Simulation summary

At the PBEsol on r²SCAN geometries level, Al diffusing by the vacancy mechanism in MoP (molybdenum phosphide) (space group P-6m2) (substitutional on the Mo site, paired with a Mo vacancy, chemical potentials limited by the elemental phases or spontaneous vacancy formation, competing compounds neglected) (remark: the same calculation in r2SCAN missed its lab check; a structure wasn't relaxed in its final electronic state; a saddle isn't fully relaxed; diffusion in real samples may be far faster) shows an activation energy of diffusion with equilibrium vacancies (Mo-rich) of 6.22 eV and an activation energy of diffusion with equilibrium vacancies (P-rich) of 4.70 eV. At the r²SCAN+rVV10 level, Mg/Zr co-doped rocksalt AlN with 4.17% Mg and 4.17% Zr on the cation sites (zero pressure, one Al$_{44}$Mg$_{2}$Zr$_{2}$N$_{48}$ SQS) shows a mean Bader charge of Al of 2.54 e, a mean Bader charge of Zr of 2.38 e, a mean Bader charge of Mg of 1.71 e and a mean Bader charge of N of -2.50 e. According to RPBE//rev-vdW-DF2, SiCl$_{2}$I$_{2}$(ads) on TiSi$_{2}$(021) (C49 structure, Si termination, a < c < b) (remark: the same calculation in rev-vdW-DF2 missed its lab check) has an adsorption energy (negative if bound) of 0.37 eV and a formation energy (against HCl(g), SiH4(g), HI(g) and H2(g)) of -2.13 eV. At the RPBE//r²SCAN+rVV10 level, the etch step (*O)SiF3 + HF(g) → *OH + SiF4(g) (HF breaking the last Si-O back bond; once the site has reacted with 2 HF) on α-cristobalite SiO$_{2}$(101) surface with a coverage of 4.9 F/nm² (1.63 nm² slab model) (remark: not checked against measurements) shows an adsorption energy before reaction (negative if bound) of 0.08 eV, a reaction energy (from the separated reactants to the separated products) of -0.46 eV, a reaction energy (from the separated reactants to the separated products, at the best site found) of -0.56 eV, a reaction energy (from the separated reactants to the adsorbed products, before desorption) of -0.30 eV and a desorption energy of the gaseous product of -0.17 eV. According to ωB97M-V//PBE0-D3(BJ), the gas-phase reaction GaCl2(NEtMe) → GaHCl2 + MeN=CHMe (remark: not checked against measurements) has a reaction enthalpy at 298 K of 108.4 kJ/mol, a Gibbs energy of reaction at 298 K and 1 bar of 59 kJ/mol, a Gibbs energy of reaction at 500 K and 1 bar of 24 kJ/mol and a Gibbs energy of reaction at 700 K and 1 bar of -12 kJ/mol. At the a collision-limit estimate on PBE0-D3(BJ) level, the gas-phase reaction VCl2 → VCl + Cl (remark: not checked against measurements) shows a log10 of an upper bound on the high-pressure rate constant in s⁻¹ (200 °C) of -33.6, a log10 of an upper bound on the high-pressure rate constant in s⁻¹ (300 °C) of -24.8 and a log10 of an upper bound on the high-pressure rate constant in s⁻¹ (400 °C) of -18.6. At the one-shot HSE06 on r²SCAN+rVV10 orbitals and geometries level, a polar o-phase (Pca21) HfO$_{2}$ (001) film with 6 layers of metal ions and vacuum on both sides (1 by 2 cell, polar axis c, positive face gains 1 F⁻ and negative face has as many O swapped out for F per 52 Å² cell) (remark: not checked against measurements; the k-mesh can miss a band edge) shows an ionisation energy (polarization's positive face) of 8.48 eV, an ionisation energy (polarization's negative face) of 8.72 eV, an electron affinity (polarization's positive face) of 3.42 eV, an electron affinity (polarization's negative face) of 3.67 eV and a calculated band gap (counting any surface states) of 5.05 eV. According to RPBE, interfacial S in the coincidence cell of Cu(111) on Ta-terminated trigonal Ta$_{2}$N(0001) (one impurity atom per 0.72 nm², near-coincidence match of 13:9 surface cells, in-plane rotation 13.9°, misfit accommodated by straining Ta$_{2}$N -1.2% and -1.2%) (remark: the same calculation in r2SCAN missed its lab check; an idealized interface, with no sites tried inside the Ta2N; the conductor would break within itself first) has a Rice-Wang change in the work of separation per solute atom (negative if embrittling) (solute on the Ta2N fracture surface) of -3.32 eV. According to r²SCAN, the surface monovacancy on fcc Ir(311) (ideal bulk termination) (remark: not checked against measurements) has a Vineyard attempt frequency (across [0-11]) of 69 THz and a magnitude of the saddle's imaginary frequency (across [0-11]) of 1.3 THz. At the r²SCAN level, an O atom (bonded to 3 In and 1 Ga at 1.94 to 2.28 Å) in amorphous In-Ga-Zn-O (In:Ga:Zn = 3:2:1) (quenched sample no. 2, free of defects) (remark: such values missed their lab check; a learned potential made the glass) shows a quadrupole coupling C_Q of ¹⁷O of -2.63 MHz and a field-gradient asymmetry η of 0.67. At the r²SCAN+rVV10 level, a free-standing (100) film of 6 cation layers cut from monoclinic (P21/c) ZrO2 (with 2 NH3 taken up on each face per 28 Å² cell) (remark: not checked against measurements) shows a surface energy (mean of both faces, relative to the crystal and free NH3 at 0 K) of 0.46 J/m2, an energy relative to the bulk monoclinic (P21/c) phase and free NH3 at 0 K of 132.4 meV per cation and an energy change from the bare film (per NH3 taken up, negative if favorable) of -1.289 eV. At the PBEsol on HSE06 geometries level, Cl on O's site next to a vacancy of Al in α-Al2O3 (space group R-3c) (charge -1, spin 1/2, about C1 symmetry, nucleus: Al with 6 O at 1.85 to 1.97 Å, 4.0 Å from the atom with the most spin) shows a quadrupole coupling eQVzz/h of ²⁷Al of 1.95 MHz and a net spin on the atom (in its Voronoi cell) of 0.005 electrons. At the r²SCAN-D4//ωB97X-D3(BJ) level, the gas-phase dissociation SiHMe(OEt) → SiHMe + OEt (remark: not checked against measurements; a structure keeps a stray imaginary mode) shows a bond dissociation energy at 0 K of 3.85 eV. At the scalar-relativistic r²SCAN level, an isolated pair of neutral Si and P atoms (lowest electronic state found, spin-unrestricted) shows a net number of unpaired spins (0.125 Å apart) of 1, a net number of unpaired spins (0.15 Å apart) of 1, a net number of unpaired spins (0.2 Å apart) of 1, a net number of unpaired spins (0.25 Å apart) of 1, a net number of unpaired spins (0.35 Å apart) of 3 and a net number of unpaired spins (0.4 Å apart) of 3. At the B2GP-PLYP-D3(BJ)//ωB97X-D3(BJ) level, the polar dissociation of an isolated SnClBr$_{3}$ molecule to SnBr$_{3}$⁺ and Cl⁻ by electron impact (remark: not checked against measurements) shows a thermochemical threshold energy at 0 K of 8.13 eV. According to PBEsol ΔSCF on HSE06 geometries, a Si atom (bonded to 3 O at 1.61 to 1.62 Å and 1 Si at 2.43 Å; 1.3 Å from the defect's centre; 4.4 Å into the amorphous SiO2 from the interface) at an O vacancy (charge 0; 3.9 Å into the amorphous SiO2 from the interface) in a stack of SiO2 on Si(001) (model 2) (remark: atoms' shifts narrowly missed their lab check; one small model of the interface; the frozen core made Si's shifts 12% too large in test molecules; includes this model's interface dipole) has a core-level Si 2p binding-energy shift (relative to the mean line inside the Si without the defect) of 3.01 eV, an initial-state part of the Si 2p shift (relative to the mean line inside the Si without the defect) of 1.13 eV and a final-state (screening) part of the Si 2p shift (relative to the mean line inside the Si without the defect) of 1.88 eV. According to PBEsol ΔSCF on r²SCAN+rVV10 geometries, a Cl atom (bonded to 3 Mo of the surface) of reacted SiMe3Cl (split into C3H9Si (on Mo) and Cl (on Mo)) on clean Mo(110) (coverage = 0.89/nm2) (remark: not checked against measurements; other products may be lower) has a core-level Cl 2p3/2 binding-energy shift (relative to Cl bonded to Si in gaseous SiMe3Cl, after adding the adsorbate-free surface's work function) of -1.09 eV. According to PBE0-D3(BJ)//ωB97X-D3(BJ), the gas-phase dissociative electron attachment e⁻ + PH2(NCO) → PH(NCO) + H⁻ (remark: not checked against measurements) has a thermochemical threshold energy at 0 K of 2.50 eV. According to transition-state theory on r²SCAN+rVV10, (cyclopentadienyl)trimethoxohafnium adsorbed on AlN(0001) fully covered by NH$_{2}$ and NH$_{3}$ in a 3:1 ratio, one per top Al site (10 Pa gas pressure, 1.00 nm² cell) (remark: not checked against measurements; the polar slab has an unscreened field) has a log10 of the equilibrium fractional coverage by the intact molecule, ignoring reactions (250 °C) of -9.7. At the r²SCAN+rVV10 level, the band of the antisymmetric deformation of CH3 bonded to C (2 modes per cell) at the reacting site after the step EtSH → SEt* + H* (EtSH dissociates at a bond to H) on clean Ru(0001) (A$_{cell}$ = 1.0 nm²) (remark: not checked against measurements; the product may have lower forms) shows an infrared intensity (per cell, field normal to the surface) of 3.7 km/mol. At the r²SCAN+rVV10 on rescaled rev-vdW-DF2 geometries level, P in place of one Rh atom 3.7 Å below the Rh(100) surface (remark: the same calculation in rev-vdW-DF2 missed its lab check on pure metals) shows a substitution energy (P taken from gaseous PH3 minus 3/2 H2, Rh returned to solid Rh) of -0.24 eV. At the HSE06-D3(BJ)//r²SCAN+rVV10 level, the etch step (*Si)2(*SiH)SiH + H(g) → (*Si)(*SiH)SiH2 + *Si (H• breaking the Si-Si back bond; doped with P; P in place of a subsurface Si, two bonds from the site) on Si(100)-(2×1), with one H on each dimer atom (1.18 nm² cell) (remark: not checked against measurements; a state is metallic, and so sensitive to the k-mesh; for very heavy doping, and the dopant's effect is uncertain by about 0.1 eV; its electronic state is in doubt) shows a reaction energy (from the separated reactants to the product) of -1.78 eV. At the PBEsol + Boltzmann transport level, face-centred cubic iridium (100) surface beneath a thin melt-quenched ruthenium layer (27 atoms/nm² layer, averaged over 2 samples, 118 Å² surface cell) (remark: the same calculation in r2SCAN missed its lab check; a learned potential made the layer; so thin a layer can crystallize, which makes the result depend on the cell) shows a diffuseness 1 - p of electron scattering (share of drift momentum lost, 0 if specular) of 0.442 and an added resistivity times thickness per surface of a thick film of 3.25 μΩ cm nm. According to LC-ωPBE-D3(BJ)/SMD//B3LYP-D4, the aqueous oxidation of the Si-H bond of Si-H on the dimer of a nine-atom cage cut from Si(100) and capped with H (a cluster model of silicon) by peracetic acid (3 further explicit waters, etchant at 1 mol/L, one-step oxidation) (remark: this method missed its lab check) has a Gibbs energy of the reactant complex relative to the separated reactants (25 °C) of 20.9 kJ/mol, a Gibbs energy of the transition state relative to the separated reactants (Si-O forms, H-O forms, Si-H breaks, O-O breaks and 2 H transfers, 25 °C) of 159.6 kJ/mol and a Gibbs energy of the product complex relative to the separated reactants (25 °C) of -393.8 kJ/mol. At the rev-vdW-DF2 level, the reaction 3 Rh(CH2CHCH2)(CO)2(g) + 8 SiH3Cl(g) → Rh3Si4(s) + 3 CH3CHCH2(g) + 4 SiCl2(g) + 6 CO(g) + 21/2 H2(g) (remark: this method missed its lab check, putting depositions too far uphill) shows an electronic reaction energy of 1.59 eV, a reaction free energy with each gas at 1 bar (200 °C) of -6.46 eV, a reaction free energy with each gas at 1 bar (300 °C) of -8.00 eV and a reaction free energy with each gas at 1 bar (400 °C) of -9.55 eV. At the rev-vdW-DF2 level, an adlayer of CHC on Al-terminated γ-TiAl(110) (lateral cell area: 1.37 nm²) shows a work function (0.7 per nm²) of 4.16 eV, a mean Bader charge per adsorbate (0.7 per nm²) of -2.66 e, a work function (2.9 per nm²) of 3.88 eV, a mean Bader charge per adsorbate (2.9 per nm²) of -2.70 e, a work function (4.4 per nm²) of 3.75 eV and a mean Bader charge per adsorbate (4.4 per nm²) of -2.69 e. According to HSE06 ΔSCF on r²SCAN+rVV10 geometries, a Cl atom (bonded to Si of the surface) of reacted AlMe2Cl (split into CH3Al (on N), CH3 (on Si) and Cl (on Si)) on clean β-Si$_{3}$N$_{4}$(10-10) surface (coverage = 0.76/nm2) (remark: its lab check passed, but had no case like this; other products may be lower) has a core-level Cl 2p3/2 binding energy (from the vacuum level of the adsorbate-free surface, calibrated to one measured line) of 205.67 eV. At the r²SCAN+rVV10 on rescaled rev-vdW-DF2 geometries level, one Ag atom replacing one Si atom 1.5 Å under the Si-terminated (011) face of IrSi (unit cell with b < a < c) (remark: the same calculation in rev-vdW-DF2 missed its lab check on pure metals; metastable, as the impurity lies lower away from the site) shows a substitution energy (Ag taken from solid Ag, Si returned to solid Si) of 3.70 eV. According to r²SCAN + Kubo-Greenwood on PBEsol geometries, O atoms randomly occupying interstitial sites in RhAl (rhodium aluminide) (space group Pm-3m) (defect-to-lattice-site ratio 11.8:100, frozen ions, orientationally averaged) (remark: not checked against measurements; not fully relaxed) has a residual resistivity of 242 μΩ cm and a residual resistivity per defect concentration of 21 μΩ cm per % of sites. According to harmonic transition-state theory on r²SCAN+rVV10//rev-vdW-DF2, the elementary step Al(CH$_{3}$CH(CH$_{2}$)CH$_{3}$)F* → F* + Al(CH$_{3}$CH(CH$_{2}$)CH$_{3}$)* on the Al/Co termination of CoAl(110) (remark: the same calculation in rev-vdW-DF2 missed its lab check on barriers; the slab's lower magnetic state isn't used) has a log10 of the forward rate constant in s⁻¹ (200 °C) of 7.3, a log10 of the forward rate constant in s⁻¹ (300 °C) of 8.3, a log10 of the forward rate constant in s⁻¹ (400 °C) of 8.9 and a log10 of the backward rate constant in s⁻¹ (300 °C, per site at unit coverages) of 11.6. According to RPBE, the Σ19 (532)[-111] symmetric tilt grain boundary in CsCl-type IrAl (remark: not checked against measurements; may depend on the cell's size) has a work of separation of 2.84 J/m². According to scalar-relativistic r²SCAN, an isolated system of one neutral gallium atom and one neutral germanium atom (lowest unrestricted SCF solution located) has an expectation value of S² (0.6 Å apart) of 0.75, an expectation value of S² (0.7 Å apart) of 0.75, an expectation value of S² (0.8 Å apart) of 0.76, an expectation value of S² (0.9 Å apart) of 0.76, an expectation value of S² (1 Å apart) of 0.76 and an expectation value of S² (1.1 Å apart) of 0.76.